First-principles data

## gaseous Ge(OH)(OtBu)⁻, doublet, anion of: (tert-butoxo)(hydroxo)germanium
ωB97X-D3(BJ) results
Hirshfeld charge q(Ge): -0.19 e
charge on the hydroxy group from Hirshfeld population analysis: -0.34 e
OtBu Hirshfeld charge: -0.47 e
Hirshfeld spin population on the Ge atom: 0.80
unpaired spin population on the hydroxyl ligand from Hirshfeld analysis: 0.08
net spin population on the t-butoxy moiety from Hirshfeld partitioning: 0.12

## gaseous GeCl3(NH2)⁺, doublet, cation of: aminotrichlorogermane
ωB97X-D3(BJ) results
Hirshfeld charge q(Ge): 0.52 e
least positive chlorine partial atomic charge (Hirshfeld): 0.00 e
most positive Cl net atomic charge by Hirshfeld partitioning: 0.01 e
amido ligand charge (Hirshfeld): 0.46 e
Hirshfeld spin population on the Ge atom: 0.03
minimum Hirshfeld spin population on any Cl atom: 0.00

## gaseous GeH3(OiPr)⁻, doublet, anion of: isopropoxygermane
ωB97X-D3(BJ) results
remark: the ion is at best metastable
Hirshfeld charge q(Ge): -0.04 e
Hirshfeld charge of the least positive terminal H on the central Ge: -0.19 e
highest Hirshfeld atomic charge of a terminal hydrogen bound to the central germanium: -0.13 e
Hirshfeld charge on the isopropoxide ligand: -0.50 e
Hirshfeld spin population on the Ge atom: 0.58
lowest spin population from Hirshfeld analysis for a terminal hydrogen attached to the germanium centre: 0.01

## gaseous GeH2MeCl, name: chloro(methyl)germane
ωB97X-D3(BJ) results
Hirshfeld charge q(Ge): 0.35 e
charge from Hirshfeld population analysis on each terminal H bound to the central Ge: -0.05 e
Hirshfeld partial charge on the methyl (Me) ligand: -0.05 e
Hirshfeld charge q(Cl): -0.20 e

## gaseous GeH3Br⁺, doublet, cation of: bromogermane
ωB97X-D3(BJ) results
Hirshfeld charge q(Ge): 0.50 e
net charge on each H atom from Hirshfeld population analysis: 0.02 e
Hirshfeld charge q(Br): 0.45 e
Hirshfeld spin population on the Ge atom: 0.02
Hirshfeld atomic spin population of each H: 0.03
Hirshfeld spin population on the Br atom: 0.94

## gaseous GeMe2(iPr), name: isopropyldimethylgermanium
ωB97X-D3(BJ) results
Hirshfeld charge q(Ge): 0.27 e
net Hirshfeld charge of each methyl (CH3) ligand: -0.10 e
Hirshfeld charge on the isopropyl group: -0.08 e
Hirshfeld spin population on the Ge atom: 0.73
Hirshfeld spin population per CH3 ligand: 0.08
Hirshfeld spin population on the isopropyl ligand: 0.10

## gaseous GeMe2Cl⁺, singlet, cation of: chlorodimethylgermanium
ωB97X-D3(BJ) results
Hirshfeld charge q(Ge): 0.71 e
net Hirshfeld charge of each methyl (CH3) ligand: 0.14 e
Hirshfeld charge q(Cl): 0.02 e

## gaseous GeF2(NH2)2, name: diaminodifluorogermane
ωB97X-D3(BJ) results
Hirshfeld charge q(Ge): 0.62 e
net charge on each F atom from Hirshfeld population analysis: -0.25 e
sum of Hirshfeld atomic charges within each amido ligand: -0.06 e

## gaseous GeF4(py)⁻, doublet, anion of: tetrafluoro(pyridine)germanium
ωB97X-D3(BJ) results
Hirshfeld charge q(Ge): 0.58 e
least positive fluorine partial atomic charge (Hirshfeld): -0.30 e
most positive F net atomic charge by Hirshfeld partitioning: -0.29 e
Hirshfeld charge on the pyridine ligand: -0.39 e
Hirshfeld spin population on the Ge atom: 0.03
Hirshfeld atomic spin population of each F: 0.00

## gaseous GeH2I2⁻, doublet, anion of: diiodogermane
ωB97X-D3(BJ) results
Hirshfeld charge q(Ge): 0.02 e
net charge on each H atom from Hirshfeld population analysis: -0.10 e
net charge on each I atom from Hirshfeld population analysis: -0.41 e
Hirshfeld spin population on the Ge atom: 0.47
Hirshfeld atomic spin population of each H: 0.04
Hirshfeld atomic spin population of each I: 0.23

## gaseous GeH2, name: germylene
ωB97X-D3(BJ) results
Hirshfeld charge q(Ge): 0.20 e
net charge on each H atom from Hirshfeld population analysis: -0.10 e

## gaseous Ge(NH2)⁻, triplet, anion of: amidogermanium
ωB97X-D3(BJ) results
Hirshfeld charge q(Ge): -0.66 e
amido ligand charge (Hirshfeld): -0.34 e
Hirshfeld spin population on the Ge atom: 1.83
Hirshfeld-integrated spin density on the amide (NH2) ligand: 0.17

## gaseous Ge(OH)(dmap), name: (1-dimethylamino-2-propoxo)(hydroxo)germanium
ωB97X-D3(BJ) results
Hirshfeld charge q(Ge): 0.23 e
charge on the hydroxy group from Hirshfeld population analysis: -0.23 e
Hirshfeld charge on the 1-dimethylamino-2-propoxo ligand: 0.01 e

## gaseous Ge(OAc)2⁺, doublet, cation of: bis(acetato)germanium
ωB97X-D3(BJ) results
Hirshfeld charge q(Ge): 0.70 e
Hirshfeld charge on each acetato ligand: 0.15 e
Hirshfeld spin population on the Ge atom: 0.64
Hirshfeld spin population on each acetato ligand: 0.18

## gaseous GeHMe2Cl⁺, doublet, cation of: chlorodimethylgermane
ωB97X-D3(BJ) results
Hirshfeld charge q(Ge): 0.55 e
Hirshfeld charge of the monatomic H ligand on the Ge center: 0.02 e
least positive Hirshfeld group charge among the methyl ligands: 0.11 e
Hirshfeld charge per methyl ligand (most positive value): 0.32 e
Hirshfeld charge q(Cl): 0.00 e
Hirshfeld spin population on the Ge atom: 0.18

## gaseous GeHEt⁻, doublet, anion of: ethylhydridogermanium
ωB97X-D3(BJ) results
Hirshfeld charge q(Ge): -0.46 e
Hirshfeld charge of the monatomic H ligand on the Ge center: -0.17 e
ethyl ligand charge (Hirshfeld): -0.36 e
Hirshfeld spin population on the Ge atom: 0.85
Hirshfeld Nα − Nβ for the terminal H on the central Ge: 0.03
Hirshfeld-integrated spin density on the ethyl moiety: 0.12

## gaseous Ge(vinyl)4, name: tetravinylgermane
ωB97X-D3(BJ) results
Hirshfeld charge q(Ge): 0.41 e
Hirshfeld charge on each vinyl ligand: -0.10 e

## gaseous GeMe3(OAc)⁺, doublet, cation of: (acetato)trimethylgermane
ωB97X-D3(BJ) results
Hirshfeld charge q(Ge): 0.58 e
least positive Hirshfeld group charge among the methyl ligands: 0.07 e
Hirshfeld charge per methyl ligand (most positive value): 0.22 e
Hirshfeld charge on the acetato ligand: 0.07 e
Hirshfeld spin population on the Ge atom: 0.12
min. Hirshfeld spin on one Me ligand: 0.04

## gaseous Ge(O)H2⁻, doublet, anion of: dihydridooxogermanium
ωB97X-D3(BJ) results
Hirshfeld charge q(Ge): -0.09 e
Hirshfeld charge q(O): -0.61 e
net charge on each H atom from Hirshfeld population analysis: -0.15 e
Hirshfeld spin population on the Ge atom: 0.59
Hirshfeld spin population on the O atom: 0.27
Hirshfeld atomic spin population of each H: 0.07

## gaseous GeF3, name: trifluorogermyl radical
ωB97X-D3(BJ) results
Hirshfeld charge q(Ge): 0.64 e
net charge on each F atom from Hirshfeld population analysis: -0.21 e
Hirshfeld spin population on the Ge atom: 0.69
Hirshfeld atomic spin population of each F: 0.10

## gaseous GeH3(NHMe)⁺, doublet, cation of: (methylamino)germane
ωB97X-D3(BJ) results
Hirshfeld charge q(Ge): 0.49 e
charge from Hirshfeld population analysis on each terminal H bound to the central Ge: 0.00 e
Hirshfeld charge on the methylamido ligand: 0.51 e
Hirshfeld spin population on the Ge atom: 0.03
spin population (Hirshfeld) of each terminal hydrogen attached to the central germanium: 0.01
Hirshfeld spin population on the methylamido ligand: 0.93

## gaseous GeH3Cl, name: chlorogermane
ωB97X-D3(BJ) results
Hirshfeld charge q(Ge): 0.33 e
net charge on each H atom from Hirshfeld population analysis: -0.05 e
Hirshfeld charge q(Cl): -0.18 e

## gaseous Ge(OEt)⁺, singlet, cation of: ethoxogermanium
ωB97X-D3(BJ) results
Hirshfeld charge q(Ge): 0.89 e
stockholder (Hirshfeld) charge on the EtO ligand: 0.11 e

## gaseous Ge(CF3)⁺, singlet, rearranged, cation of: (trifluoromethyl)germanium
ωB97X-D3(BJ) results
Hirshfeld charge q(Ge): 0.78 e